dimerized Si(100)-(2×1), θ(H) = 1 ML, one H on every dimer atom, reaction Si-H* + Hf(NEt2)4 → Si-Hf(NEt2)3* + HNEt2 (ligand exchange on a hydrogen-ended surface), 1.18 nm² slab cell; RPBE//r²SCAN+rVV10 (remark: not checked against measurements); E_ads before reaction (negative = bound) 0.60 eV; reaction energy from separated reactants to separated products 0.78 eV; ΔE_rxn from the separated reactants to the separated products, at the most favourable site found 0.87 eV; reaction energy ΔE, separated reactants → adsorbed products (before desorption) 1.80 eV; product desorption energy -1.02 eV
amorphous SiO2 with a surface OH density of 4.1 nm⁻², etch step (*O)2Si(OH)2 + HCOOH(g) → (*O)Si(OCHO)(OH)2 + *OH (HCOOH breaking the Si-O back bond; once the site has reacted with 1 H2O), at the Si atom initially coordinated to four O atoms at 1.61, 1.63, 1.63 and 1.63 Å, breaking the 1.63 Å bond, 1.45 nm² supercell; HSE06-D3(BJ)//r²SCAN+rVV10 with a ωB97M-V cluster correction (remark: not checked against measurements; one patch of a glass that a learned potential made; one site of one small amorphous model; the surface is metastable, as it has a lower form); adsorption energy E_ads before reaction (negative = exothermic) -0.84 eV; ΔE (separated reactants → product) 0.02 eV